DFT results

At the revPBE level, fcc zinc (remark: doubtful) shows a mean Fermi velocity of 14.39 10⁵ m/s. According to PBE+D3(BJ), AgAsCl4 [P-1] has a volume of 24 Å³/atom.